Simulation summary

| formula | system | method | remark | transition level above valence band of amorphous InGaZnO4 (+2/+1) [eV] | transition level below conduction band of amorphous InGaZnO4 (+2/+1) [eV] | transition level above valence band of amorphous SiO2 (+2/+1) [eV] | transition level below conduction band of amorphous SiO2 (+2/+1) [eV] |
|---|---|---|---|---|---|---|---|
| In interstitial at the a-SiO₂/a-InGaZnO₄ interface, structural model 2 | 0.6 Å deep in the amorphous SiO₂ measured from interface #1, number of O bonds 6 for charge +3 e and 6 for charge +1 e | HSE06 hybrid DFT | one site in one model; a metastable level; this method missed its lab check | 1.73 | 0.89 | 3.17 | 4.30 |